Calculated properties

With r2SCAN+rVV10//rev-vdW-DF2, we obtain for the elementary step *C2H6 → *C2H5 + *H over Sc/Si-terminated ScSi(010) (lattice parameters ordered c < a < b) (remark: not checked against measurements) a reaction energy (each species adsorbed separately) of -0.13 eV. With r2SCAN+rVV10, we obtain for a Si dangling bond (backed by three Si) near the interface of HfO2 on Si(001) (0.7 Å into the Si from interface 2, the lower (001) face of Si against HfO2, total charge 0, reaction: Si-F + H2O → Si-OH + HF) (remark: one path at one site in one model; an end point may not be fully relaxed; more than one step, with one saddle converged; not checked against measurements) an energy of the transition state relative to the neutral passivated site alone and H2O in the gas of -0.19 eV. With PBEsol on r2SCAN+rVV10 geometries, we obtain for perovskite BaZrO3 with 1 Al substituting for Zr and 1 H interstitial per 8 formula units (most stable of the arrangements considered, mechanically free, symmetry Pm, pseudocubic a, b, c from shortest to longest) (remark: not checked against measurements; its symmetry isn't settled) a mean Born effective charge of Ba along a of 2.76 e, a mean Born effective charge of Ba along b of 2.72 e, a mean Born effective charge of Ba along c of 2.78 e, a mean Born effective charge of Zr along a of 6.00 e, a mean Born effective charge of Zr along b of 6.00 e and a mean Born effective charge of Zr along c of 5.87 e. With HSE06, we obtain for Cu on Ge's site in diamond-cubic Ge (Fd-3m) (at the measured lattice, charge -2, spin 1/2, about Cs symmetry, nucleus: Ge with 4 Ge at 2.44 to 2.46 Å, 6.0 Å from the atom with the most spin) (remark: probably depends on the cell's size; sensitive to the k-mesh; the isotropic part lacks core polarization) an isotropic ⁷³Ge hyperfine coupling a of -5.16 MHz and an axial ⁷³Ge hyperfine coupling b (A∥ = a + 2b) of -1.07 MHz. With B2GP-PLYP-D3(BJ)//ωB97X-D3(BJ), we obtain for Cl⁻ loss from gaseous LaCl3(py) upon electron attachment to leave LaCl2(py) (py: pyridine) (remark: not checked against measurements) a thermochemical threshold energy at 0 K of 1.59 eV. Calculations on a K interstitial (K_i) in ScAl7N8 (Cm) (chemically ordered alloy) with r²SCAN (remark: a lower state may be missing) yield a unpaired electrons (charge +1) of 0.0 and a unpaired electrons (charge 0) of 1. Calculations on an O atom (neighbours Ga at 1.85 Å (which has 4 O), In at 2.19 Å (6 O), In at 2.24 Å (6 O), In at 2.39 Å (6 O)) in amorphous In-Ga-Zn oxide (In:Ga:Zn = 2:1:3) (defect-free, quenched sample 1, 1 eV broadening, energy scale calibrated to ZnO's measured peak) with LAK with a full core hole on r2SCAN geometries (remark: such values missed their lab check; a learned potential made the glass) yield an onset of the O K-edge absorption (where the cross-section reaches 0.25 Mb) of 532.23 eV, a centroid of the O K-edge absorption (over 528 to 548 eV) of 538.18 eV, a peak energy of the O K-edge absorption (1st of 2 peaks) of 534.0 eV and a peak energy of the O K-edge absorption (2nd of 2 peaks) of 537.6 eV. Calculations on polar orthorhombic (Pca21) HfO2 with Y on 12.5% of the cation sites and compensating vacancies on 3.12% of the O sites (polar-phase (001) in-plane lattice, ε∥ = +2%, this phase in its lowest-energy epitaxial orientation, single quasirandom Hf28Y4O62 supercell) with HSE06 on r2SCAN+rVV10 geometries (remark: not checked against measurements) yield an energy relative to the polar Pca21 film of -12.5 meV per formula unit. Calculations on a Ga atom (bonded to 5 O; 2.43 Å from the defect) at interstitial H (charge -1; as a hydroxyl; nearest metals Ga at 2.3 Å, Ga at 2.4 Å, In at 2.7 Å, In at 2.8 Å and In at 3.0 Å) in amorphous In-Ga-Zn-O (In:Ga:Zn = 2:3:1) with r²SCAN (remark: not checked against measurements; a learned potential made the glass; metals trap two of the electrons, and in HSE06 such forms are almost never as stable as charge +1; includes a lasting rearrangement of the glass; without the cell's charged background, about 0.2 eV higher per unit of positive charge; with the core hole its sign may differ) yield an initial-state Ga 1s binding-energy shift (relative to its element's mean in the defect-free film) of -0.28 eV and an initial-state Ga 1s binding-energy shift (relative to the same atom without the defect) of 0.12 eV. Calculations on Co(Me-amd)2 adsorbed on Co/Si-terminated CoSi2(110) (Me-amd: N,N'-dimethylacetamidinate) with rev-vdW-DF2 (remark: this method missed its lab check) yield an adsorption energy (negative if bound) of -3.51 eV and a formation energy (against Co(s), CH4(g), NH3(g) and H2(g)) of 7.13 eV. With HSE06-D3(BJ)//r2SCAN+rVV10 with a CCSD(T) cluster correction, we obtain for the reaction O-VCl3* + H2O → O-VCl2(OH)* + HCl (co-reactant's ligand exchange; following O-H* + VCl4 → O-VCl3* + HCl; the grafted V is bonded to one O and one OH of the surface) on α-cristobalite SiO2(101) with 4.9 single silanols per nm² (1.63 nm² cell) (remark: not checked against measurements) an adsorption energy before reaction (negative if bound) of -1.01 eV, a reaction energy (from the separated reactants to the separated products) of 0.12 eV, a reaction energy (from the separated reactants to the adsorbed products, before desorption) of -0.31 eV and a desorption energy of the gaseous product of 0.43 eV. With r2SCAN+rVV10, we obtain for restructured clean m-ZrO2(001) after substituting 2 F for each of 2.8 O atoms per nm² (A = 1.07 nm² per surface cell) (remark: from a provisional projection) a mean F-Zr ICOHP (added F bonded to 2 Zr) of -3.56 eV and a mean F-Zr bond order ICOBI (added F bonded to 2 Zr) of 0.39. With HSE06, we obtain for the H–S complex (H_i–S_O) in monoclinic HfO2 (P21/c) (at the O site with 3 Hf neighbors (average distance 2.08 Å), spin moment 1 μB in the 0 charge state and 0 μB in the -1 charge state) (remark: one charge is never the lowest (negative U); such energies were too low in their lab check) a vertical emission energy if radiative (electron capture at charge 0) of 1.01 eV and a vertical photoionization energy (electron release from charge -1) of 4.44 eV. With r²SCAN, we obtain for rhombohedral InGaZnO4 (R3m) with P substituting for 11.1% of the In (1.4×10²¹ dopants per cm³) (crystalline, Ga and Zn in distinct layers, ordered neutral dopants, lattice constants fixed at pristine r2SCAN values, dopant site symmetry m, SOC neglected) (remark: not checked against measurements; another form is close in energy, and other methods may prefer it) a shift on doping of the lowest level into which the valence band edge splits of -0.053 eV, a spectral weight of the lowest level into which the valence band edge splits of 12 %, a shift on doping of the second-lowest level into which the valence band edge splits of 0.025 eV, a spectral weight of the second-lowest level into which the valence band edge splits of 45 %, a shift on doping of the third-lowest level into which the valence band edge splits of 0.069 eV and a spectral weight of the third-lowest level into which the valence band edge splits of 31 %. With optB86b-vdW, we obtain for a bilayer of BiTeI (Te-Bi-I from the bottom) sliding from AbC AbC to AbC BcA stacking (stacking order: bottom → top, anions: uppercase) (remark: not checked against measurements; sensitive to the choice of valence shells) an interlayer binding energy (in AbC AbC stacking) of 17.95 meV/Å², a sliding barrier (out of AbC AbC stacking) of 26.58 meV per unit cell, a sliding barrier per area (out of AbC AbC stacking) of 1.629 meV/Å², a sliding barrier (out of AbC BcA stacking) of 16.47 meV per unit cell and a peak interlayer shear stress (out of AbC AbC stacking) of 318 MPa. Calculations on a Ga atom (neighbours O at 1.79, 1.85 and 1.96 Å; nearest metal Zn at 2.88 Å; 1.83 Å from the defect) with the most spin in its sphere at an O vacancy with one H 3.8 Å away (charge 0; as H on metal; the missing O was bonded to 2 In and 1 Zn; the metals nearest to the vacant site are Zn at 1.6 Å, Ga at 1.8 Å, Zn at 2.2 Å, Zn at 3.1 Å and In at 3.1 Å) in amorphous In-Ga-Zn-O (In:Ga:Zn = 2:1:2) with HSE06 on r2SCAN geometries (remark: not checked against measurements; a learned potential made the glass; this method's Ga and In couplings were 30 to 70% too small in two measured radicals; the isotropic part lacks core polarization; this form is never the stable one in HSE06) yield an isotropic ⁶⁹Ga hyperfine coupling of 1545 MHz, a principal ⁶⁹Ga hyperfine value (smallest in size) of 1477 MHz, a principal ⁶⁹Ga hyperfine value (middle in size) of 1484 MHz and a principal ⁶⁹Ga hyperfine value (largest in size) of 1674 MHz. With ωB97M(2) with measured sublimation enthalpies and rev-vdW-DF2's formation energy of the solid, we obtain for the reaction Ti(N(CH3)2)3Cp(g) + SiH3CH3(g) → TiSi(s) + 3 CH3NCH2(g) + 5/2 C2H4(g) + CH4(g) (remark: the same calculation in ωB97M-V missed its lab check) a reaction enthalpy at 298 K of 3.45 eV. Calculations on gaseous Co(thf) (name: (tetrahydrofuran)cobalt) with ωB97M-V//ωB97X-D3(BJ) (remark: not checked against measurements) yield an adiabatic electron affinity (the anion is in loosely held pieces) of 0.51 eV. With PBEsol on HSE06 geometries, we obtain for a complex of a vanadium atom occupying a Si lattice site and an Al atom occupying a Si lattice site in 4H-SiC (4H polytype, charge -1, spin 1/2, on the hexagonal site of Si and the quasi-cubic site of Si, about Cs symmetry, nucleus: Al with 4 C at 1.97 to 2.00 Å, part of the defect, 3.09 Å from the atom with the most spin) a quadrupole coupling eQVzz/h of ²⁷Al of 3.42 MHz and a net spin on the atom (in its Voronoi cell) of -0.002 electrons. With r2SCAN molecular dynamics, we obtain for one impact of a neutral 25 eV Xe atom on Br-terminated Si(100)-(2×1) (one Br per dimer atom) (normal incidence, impact parameter 0.93 Å to Br (2.1 Å above the top) and 0.70 Å to Si (at the top), slab at 0 K) (remark: not checked against measurements; one trajectory, not a mean) a number of the slab's bonds left broken (between the atoms that remain, after relaxing) of 2 and a number of new bonds in the slab (between the atoms that remain, after relaxing) of 2. With HSE06, we obtain for an As dangling bond (back-bonded to two Ga and one In) with added Cl near the Al2O3/In0.5Ga0.5As(110) interface (0.6 Å below interface 1 on the In0.5Ga0.5As side, top Al2O3/In0.5Ga0.5As(110) interface) (remark: one site in one model; the defect moves or rebonds away from this site; the site was built around H, so may be tight; a lower structure may be missing; the passivant doesn't stay bonded at the defect; not checked against measurements) a binding energy (positive if bound) relative to a free Cl atom (charge 0 before and after) of 2.39 eV, a binding energy (positive if bound) relative to a free Cl atom (Fermi level at the VBM of In0.5Ga0.5As) of 2.39 eV and a binding energy (positive if bound) relative to a free Cl atom (Fermi level at mid-gap of In0.5Ga0.5As) of 2.14 eV. With PBEsol ΔSCF on HSE06+D3(BJ) geometries, we obtain for a Mo atom (bonded to 5 S at 2.36 to 2.37 Å; 2.4 Å from the defect's centre; 2.9 Å into the monolayer MoS2 from the other interface) at an S vacancy (charge +1; spin moment 1 μB; 1.5 Å into the monolayer MoS2 from the interface) in a stack of single-layer MoS2 with an amorphous SiO2 overlayer (remark: atoms' shifts narrowly missed their lab check; one small model of the interface; includes a wider rearrangement of the stack; atoms move off their sites; includes a move of the unpaired electrons, which photoemission may not show) a final-state (screening) part of the Mo 3d shift (relative to the same atom without the defect) of -0.19 eV. With r2SCAN molecular dynamics, we obtain for the recoil ejection of O from the surface of clean α-Al2O3(0001) surface (O held by 3 O-Al bonds to the surface, 0.14 Å below the outermost atom, knocked at 50° to the outward normal with a random open azimuth, 15.08 eV recoil, single trajectory, 1.37 nm² slab cell, 0 K) a gain in potential energy (at 52.49 fs) of 10.33 eV, a gain in potential energy (at 61.26 fs) of 10.71 eV and a gain in potential energy (at 71.9 fs) of 11.07 eV. With HSE06 (relaxed in HSE06), we obtain for Cl on O's site in amorphous InGaZnO4 (at an O site originally bonded to Ga at 1.82 Å, In at 2.10 Å, In at 2.11 Å) (remark: a learned potential made the glass; not checked against measurements; one site in one model) a Fermi level, counted upwards from the conduction band minimum, at which the ion takes two electrons and parts into a neutral O vacancy and a distant ion (charge +1) of 0.73 eV. With HSE06 on r2SCAN geometries, we obtain for Ta-doped β-Ga2O3 (C2/m, 8.33% of Ga sites substituted, 3.2×10²¹ cm⁻³) (r2SCAN cell dimensions of the dopant-free crystal, periodic neutral dopants on 6-coordinate sites with O ligands, local point group m, spin-orbit effects excluded) (remark: not checked against measurements; dopant states pin the Fermi level, so the carrier count is an estimate) a shift on doping of the lowest level into which the conduction band edge splits (majority spin) of -0.514 eV, a spectral weight of the lowest level into which the conduction band edge splits (majority spin) of 28 %, a shift on doping of the second-lowest level into which the conduction band edge splits (majority spin) of 0.038 eV and a spectral weight of the second-lowest level into which the conduction band edge splits (majority spin) of 68 %. Calculations on wurtzite Zn0.67Mg0.33O with Ca on 8.33% of the cation sites (stress-free, one quasi-random Zn28Mg16Ca4O48 cell, uniform polarization reversal through the layered hexagonal structure) with PBEsol (remark: the same calculation in r2SCAN+rVV10 missed its lab check; real films switch at far lower fields) yield an intrinsic coercive field from the path's steepest slope (forward) of 10.1 MV/cm and an intrinsic coercive field from the path's steepest slope (backward) of 10.6 MV/cm. With harmonic transition-state theory on RPBE//rev-vdW-DF2, we obtain for the surface reaction CH3CCH_ads → CH3CC_ads + H_ads on HfN(100), Hf/N termination a log10 of the forward rate constant in s⁻¹ (200 °C) of 3.4, a log10 of the forward rate constant in s⁻¹ (300 °C) of 5.2, a log10 of the forward rate constant in s⁻¹ (400 °C) of 6.5, a log10 of the backward rate constant in s⁻¹ (300 °C, per site at unit coverages) of 4.4 and a log10 of the reaction probability per collision from the gas (300 °C) of -1.3. Calculations on the Co_Cu–Mn_Cu defect pair in Cu (Fm-3m) (periodic simulation cell of 108 sites) with r²SCAN (remark: this method missed its lab check on indium's pairs in Cu and Ag; a lower filling of the d orbitals may be missing) yield a binding energy (of the most stable configuration found, positive if they attract) of 0.046 eV. With r2SCAN ΔSCF on r2SCAN+rVV10 geometries, we obtain for an O atom (in a molecule with no bond to the surface; bonded to C and Hf; O-C 1.42 Å, O-Hf 1.91 Å) of intact adsorbed Hf(OtBu)4 on β-Si3N4(0001) with 6.0 NH2 and 6.0 NH per nm² (coverage 0.67 per nm²) (remark: its lab check passed, but had no case like this) a core-level O 1s binding energy (from the vacuum level of the adsorbate-free surface, calibrated to one measured line) of 536.13 eV. Calculations on Be on Ga's site next to Mg on Ga's site in wurtzite GaN (P63mc) (charge -1, spin 1/2, about C1 symmetry, nucleus: Ga with 4 N at 1.93 to 1.97 Å, 1.97 Å from the atom with the most spin) with PBEsol on HSE06 geometries (remark: the isotropic part lacks core polarization) yield an isotropic ⁶⁹Ga hyperfine coupling a of -63.6 MHz and an axial ⁶⁹Ga hyperfine coupling b (A∥ = a + 2b) of 2.12 MHz. Calculations on cubic BN (F-43m) with O on 3.12% of the N sites (2.7×10²¹ cm⁻³) (periodic array of neutral dopants, at the undoped r2SCAN lattice, no spin-orbit coupling) with HSE06 on r2SCAN geometries (remark: not checked against measurements) yield a spectral weight kept by the unfolded band (at the Fermi surface) of 55 %, a share of the band on O (at the Fermi surface) of 8.6 % and a share of the band on the replaced atom before doping (at the Fermi surface) of 1.3 %. Calculations on the Fe–Be complex (Fe_Ga–Be_Ga) in monoclinic Ga2O3 (most stable configuration of each charge state) with DD-r2SCAN (remark: not checked against measurements) yield a transition level above valence band (+1/0) of 1.09 eV, a pressure coefficient of the transition level's height above the valence band (+1/0) of 18 meV/GPa and a pressure coefficient of the transition level's depth below the conduction band (+1/0) of 27 meV/GPa.